Computed values

| crystal | case | functional | remark | result |
|---|---|---|---|---|
| bare TiN(100) surface | reaction [C6H5S]* + MoCl5 → Cl* + [C6H5S]MoCl4* at a full inhibitor layer of benzenethiol (bound by PhSH → C6H5S* + ½ H2; 2.8 per nm²), 1.78 nm² periodic slab model | rev-vdW-DF2//r2SCAN+rVV10 | not checked against measurements; in the adsorbed product the ligand only bridges to the surface | reaction energy from the separated reactants to the adsorbed products -2.30 eV |
| a-HfO<sub>2</sub> with an OH site density of 6.7 sites/nm² | reaction O-H* + Hf(OiPr)4 → O-Hf(OiPr)3* + iPrOH (Hf(OiPr)4 = tetraisopropoxohafnium) at a full inhibitor layer of bis(dimethylamino)dimethylsilane (bound by SiMe2(NMe2)2 + H* → SiC4H12N* + C2H7N; 1.7 per nm²), less one molecule per cell,, 1.19 nm² periodic slab model | ωB97M-V//r2SCAN+rVV10 | not checked against measurements; one patch of a glass that a learned potential made | apparent activation energy relative to the separated reactants -1.54 eV; change in transition-state energy on inhibition, inhibited minus uninhibited, most favourable site on each surface 1.20 eV; reaction energy from the separated reactants to the adsorbed products -2.34 eV; reaction energy between isolated reactants and isolated products -1.44 eV |